InGaZnO4 (R3m) with Mn on 11.1% of the Ga sites (1.4×10²¹ cm⁻³), crystal with Ga and Zn in separate layers, periodic array of neutral dopants, at the undoped r2SCAN lattice, no spin-orbit coupling | HSE06 on r2SCAN geometries (remark: not checked against measurements) | magnetic moment per dopant 4 μB | magnetic moment on Mn 3.74 μB | magnetic moment on Mn's neighbors 0.05 μB
initially bare rutile GeO2(110), after replacing 2.8 O per nm² by 2 Cl each, 1.07 nm² cell | RPBE//r2SCAN+rVV10 (remark: sensitive to the slab's thickness) | shift of the vacuum level from the unmodified surface (against the potential deep in the slab) 0.10 eV
HfZrO4 (Pc), La on Zr's site next to Sc on Hf's site, polar orthorhombic phase, Hf and Zr in alternate (001) planes, charge -1, spin 1/2, about C1 symmetry, nucleus: O with 1 O at 2.09 Å, 1 Hf at 2.16 Å, 2 Zr at 2.18 to 2.23 Å and 1 Sc at 2.40 Å, 2.09 Å from the atom with the most spin | hybrid DFT (HSE06) (remark: this charge is never the stable one) | isotropic ¹⁷O hyperfine coupling a -76.1 MHz | axial ¹⁷O hyperfine coupling b (A∥ = a + 2b) -63.5 MHz | quadrupole coupling eQVzz/h of ¹⁷O -6.03 MHz | field-gradient asymmetry η 0.31 | net spin on the atom (in its Voronoi cell) 0.388 electrons | net s spin on the atom (in its PAW sphere) 0.012 electrons
amorphous oxide of In and Ga in the atomic ratio 3:1, O atom (bonded to 2 In and 1 Ga; 3.23 Å from the defect) at interstitial H (charge -1; as H on metal; nearest metals In at 1.8 Å, In at 1.9 Å, Ga at 2.8 Å, In at 3.1 Å and In at 3.4 Å) | HSE06 on r2SCAN geometries (remark: such values missed their lab check; a learned potential made the glass; usually not the lowest form at this charge) | quadrupole coupling C_Q of ¹⁷O 5.22 MHz
clean m-HfO2(001), surface Hf atom (bonded to 6 O, and to O of the adsorbate; 1.2 Å below the adsorbate-free surface's top heavy atom) beside adsorbed atomic O, adsorbate coverage of 0.95 per nm² | r2SCAN+rVV10 (remark: the surface is metastable, as it has a lower form) | shortest bond length Hf-O 2.03 Å | longest bond length Hf-O 2.25 Å | bond length Hf-O (to the adsorbate) 2.09 Å
tungsten silicide (I4/mmm), vanadium interstitial defect | DFT (r2SCAN) | magnetic moment of V 0 μB | relaxation volume 22.9 Å³ | shortest V-Si distance 2.27 Å | shortest V-W distance 2.42 Å
amorphous oxide of Ga and Zn in the atomic ratio 1:2, O atom (bonded to 1 Ga and 3 Zn; 3.94 Å from the defect) at interstitial H (charge +1; as a hydroxyl; nearest metals Zn at 2.2 Å, Ga at 2.5 Å, Zn at 2.5 Å, Zn at 2.9 Å and Ga at 3.0 Å) | HSE06 on r2SCAN geometries (remark: such values missed their lab check; a learned potential made the glass; the sign means little, as η is near 1) | quadrupole coupling C_Q of ¹⁷O -2.54 MHz
rutile tin(IV) oxide (P4_2/mnm), calcium at the tin position (Ca_Sn), charge 0, spin 1, about C2v symmetry, nucleus: Sn with 6 O at 1.96 to 2.14 Å, 2.14 Å from the atom with the most spin, mean of 2 alike | hybrid DFT (HSE06) | net spin on the atom (in its Voronoi cell) -0.006 electrons | net s spin on the atom (in its PAW sphere) -0.003 electrons | net p spin on the atom (in its PAW sphere) -0.007 electrons | net d spin on the atom (in its PAW sphere) -0.003 electrons | net f spin on the atom (in its PAW sphere) 0.001 electrons
α-cristobalite SiO2(101) with 2.4 OSiMe3 and 2.4 OH per nm², C atom (in a molecule with no bond to the surface; bonded to H and 2 C; one of 4 alike) of intact adsorbed benzotriazole, coverage 0.61 per nm² | r2SCAN+rVV10 (remark: one of several forms of this termination) | bond length C-H 1.08 Å | shortest bond length C-C 1.38 Å | longest bond length C-C 1.41 Å | height above the adsorbate-free surface's top heavy atom 1.3 Å
clean 4H-SiC(11-20) after uptake of 7.5 HF/nm², removal of one surface atom as SiF4(g), in-plane supercell area: 1.07 nm2 | r2SCAN+rVV10 (remark: not checked against measurements; an upper bound) | removal energy (at the easiest site found, with any ligands taken from the surface) 9.96 eV
second transition state (TS2) in the mechanism by which H3PO4 cleaves the Al–N bond of Al(OH)2(H2O)-NH2 (a cluster representing AlN) in water, 3 further explicit waters, etchant at 1 mol/L, a path on which the metal first binds the new group; at this point: Al-N breaks and H transfer | B3LYP-D4/C-PCM | Al-N distance (bond to the leaving group) 2.905 Å | magnitude of the imaginary frequency 193 cm-1
titanium(III) nitride (Fm-3m), iridium hopping between interstitial positions | DFT (r2SCAN) | Bader charge of Ir (in the lowest state) 0.00 e | magnetic moment of Ir (in the lowest state) 0 μB | relaxation volume (in the lowest state) 26.6 Å³ | shortest Ir-N distance (in the lowest state) 1.95 Å | shortest Ir-Ti distance (in the lowest state) 2.14 Å
hexagonal ZnO (P63mc) with Mn substituting for 6.25% of the Zn atoms (2.6×10²¹ cm⁻³), neutral dopants in a periodic supercell, undoped r2SCAN lattice parameters, without SOC | HSE06 on r2SCAN geometries (remark: not checked against measurements; the valence band edge is ill-defined) | calculated mean energy of the majority-spin Mn d level in the gap (above the valence band edge) 0.60 eV | calculated bottom of the majority-spin Mn d level in the gap (above the valence band edge) 0.40 eV | calculated top of the majority-spin Mn d level in the gap (above the valence band edge) 0.93 eV | filling of the majority-spin Mn d level in the gap 100 % | share on Mn of the majority-spin Mn d level in the gap 59 %
aqueous-phase Si-C bond scission by acidic hydrolysis (H3O⁺) in the SiF3-CH2CH2SiH3 cluster model of SiC or SiCO, 1 M etchant, 3 more waters treated explicitly, associative channel | r2SCAN-D4/SMD//B3LYP-D4 (remark: this method missed its lab check; probably too high, as the hydronium must stay beside the bond) | Gibbs energy of the reactant complex relative to the separated reactants (25 °C) 37.8 kJ/mol | Gibbs energy of the intermediate relative to the separated reactants (adduct, 25 °C) 65.5 kJ/mol | Gibbs energy of the second transition state relative to the separated reactants (Si-O forms, Si-C breaks and 2 H transfers, 25 °C) 161.1 kJ/mol | Gibbs energy of the product complex relative to the separated reactants (25 °C) -43.8 kJ/mol
divanadium nitride (P-31m), vacancy-mediated migration of osmium, replacing vanadium, with a vanadium-site vacancy as its partner | RPBE on r2SCAN geometries (remark: not checked against measurements) | solute-vacancy binding energy (positive if they attract) 0.48 eV
cubic aluminium arsenide, titanium at the aluminum position (Ti_Al), minimum-energy configuration at every charge state | hybrid DFT (HSE06) (remark: not checked against measurements) | isotropic principal value of the elastic dipole (positive if it expands the crystal) (charge -1, Fermi level at the valence band top) 4.4 eV
the reaction Si3H8* → SiH3SiH2SiH2* + H* on Ni/Si-terminated NiSi(111) precovered with 2.6 PF3 per nm², 1.16 nm² cell | rev-vdW-DF2 (remark: this method missed its lab check on clean surfaces' barriers; an adsorbed state may be short-lived) | activation barrier from the adsorbed reactant 0.24 eV
2H-WS2 (P63/mmc) with Ti on 4.17% of the W sites (7.7×10²⁰ cm⁻³), bulk layered crystal, periodic array of neutral dopants, at the undoped r2SCAN+rVV10 lattice, no spin-orbit coupling | TASK on r2SCAN+rVV10 geometries (remark: not checked against measurements; its carriers just fill a band of the ordered array, and might be free in a random alloy) | shift on doping of the lowest level into which the valence band edge splits -0.726 eV | spectral weight of the lowest level into which the valence band edge splits 11 % | shift on doping of the second-lowest level into which the valence band edge splits 0.181 eV | spectral weight of the second-lowest level into which the valence band edge splits 88 %
surface reaction CHOH* → COH* + H* on aluminum-terminated D023-ZrAl3(110) | harmonic transition-state theory on rev-vdW-DF2 (remark: this method missed its lab check on barriers) | log10 of the forward rate constant in s⁻¹ (200 °C) 2.7 | log10 of the forward rate constant in s⁻¹ (300 °C) 4.4 | log10 of the forward rate constant in s⁻¹ (400 °C) 5.7 | log10 of the backward rate constant in s⁻¹ (300 °C, per site at unit coverages) 8.0
interstitial H in non-crystalline In-Sc oxide of metal ratio In:Sc = 5:1, site average | HISS (remark: a learned potential made the glass; not checked against measurements; some of its traps are shallow in r2SCAN, and may ionise in a larger cell) | transition level below conduction band (+1/-1) -0.50 eV | transition level below conduction band (+1/-1, after any downhill hop at each charge) -0.51 eV
diamond-cubic Ge (Fd-3m), Sb on Ge's site next to a vacancy of Ge, at the measured lattice, charge -1, spin 1, about C3v symmetry, nucleus: Ge with 4 Ge at 2.45 to 2.46 Å, 4.24 Å from the atom with the most spin, mean of 3 alike | hybrid DFT (HSE06) (remark: the ground state is unsure; probably depends on the cell's size; the isotropic part lacks core polarization) | principal ⁷³Ge hyperfine value (smallest in size) -1.52 MHz | principal ⁷³Ge hyperfine value (middle in size) -1.59 MHz | principal ⁷³Ge hyperfine value (largest in size) -3.69 MHz
the aqueous oxidation of the Si-H bond of SiH2(OH)-H by H2O2, 3 further explicit waters, etchant at 1 mol/L, multistep oxidation | ωB97M-V/C-PCM//B3LYP-D4 (remark: this method missed its lab check) | Gibbs energy barrier at 25 °C (largest rise from the reactants or any minimum reached first) 113.2 kJ/mol | log10 of the Eyring rate per bond in s⁻¹ (25 °C, 1 mol/L of etchant) -7.0
elemental ruthenium (P6_3/mmc), sulfur interstitial defect (S_i), P_H2S = P_H2 = 1 bar, solid solution only, compounds not considered | PBEsol on rescaled r2SCAN geometries (remark: not checked against measurements; the small cell strains the interstitial, raising its energy) | log10 of the solubility in S atoms per host atom (100 °C) -58.2 | log10 of the solubility in S atoms per host atom (400 °C) -33.6 | log10 of the solubility in S atoms per host atom (800 °C) -22.1
Si(100)-(2×1) with every dimer capped by one OH and one H, the OH groups aligned on one side of the row, N atom (bonded to 2 C and Al; one of 2 alike) of intact adsorbed Al(NMe2)3, adsorbate coverage of 0.85 per nm² | PBEsol ΔSCF on r2SCAN+rVV10 geometries (remark: its lab check passed, but had no case like this; the surface is metastable, as it has a lower form; at best metastable, as a reacted form is lower) | core-level N 1s binding energy (from the vacuum level of the adsorbate-free surface, calibrated to one measured line) 401.85 eV